Calculations on trigonal NbAl<sub>3</sub>CN<sub>3</sub> (P3m1) with DFT-r2SCAN yield a formation energy of -0.85 eV per atom.
With DFT (LDA), we obtain for MnGa6 (Cmcm) an electronic density of states near the Fermi level (within about 0.4 eV) of 0.335 states/eV per atom.